Computed values

Crystal & Space group & Method & Cell volume per atom [Å^3/atom] \\
\hline
RuSiI & #129 & optB86b-vdW & 27.1 \\
Li2Mn2OS2 & Cmce & r²SCAN & 15.0 \\
Na$_{4}$CrSeCl$_{3}$ & #129 & r²SCAN & 21.8 \\
CsAs$_{4}$O$_{6}$F & #1 & r²SCAN+rVV10 & 18.2 \\
BaPdSb & #194 & r²SCAN & 30.2 \\
Ti$_{2}$Rh & #139 & r²SCAN & 15.2 \\
CaPtAu$_{2}$Si & #129 & r²SCAN & 19.9 \\
CsNi$_{2}$As$_{2}$ & #139 & r²SCAN & 22.9 \\
Cs$_{3}$YBr$_{6}$ & #14 & r²SCAN+rVV10 & 42.1 \\
Gd$_{6}$OsBi$_{2}$ & #189 & r²SCAN+rVV10 & 28.2 \\
Ag$_{3}$BiS$_{3}$ & #2 & r²SCAN+D4 & 21.8 \\
SrCa$_{2}$Ti$_{2}$O$_{7}$ & #36 & r²SCAN & 12.2 \\